DFT results

C₂H₅ loss from Zn(C₂H₅)₂* to give Zn(C₂H₅)* and C₂H₅* on Ru(0001) with a pre-existing adlayer of 4.9 C₂H₅ per nm², slab area 1.02 × 10⁻¹⁴ cm² per cell | r²SCAN+rVV10//rev-vdW-DF2 (remark: the same calculation in rev-vdW-DF2 missed its lab check on clean surfaces' barriers; the layer has a lower arrangement that the search missed; the search may have missed a lower arrangement of the layer; no saddle, as the path falls straight to the products) | apparent barrier along the proposed path, referenced to the gas-phase reactant -1.20 eV
dissociation of adsorbed O₃ into adsorbed O₂ and O on O-precovered Rh(211) (7.5 O atoms per nm²), slab area 1.07 × 10⁻¹⁴ cm² per cell | optB88-vdW//rev-vdW-DF2 (remark: the same calculation in rev-vdW-DF2 missed its lab check on clean surfaces' barriers; the layer rearranges into a higher form than its reference, and a lower one may exist; any barrier to entering the layer is left out; no saddle, as the path falls straight to the products) | apparent barrier along the proposed path, referenced to the gas-phase reactant -2.04 eV